Simulation summary

- La₂BiAs (P4/mmm), at 2 gigapascals: HSE06 calculated bandgap 0.00 eV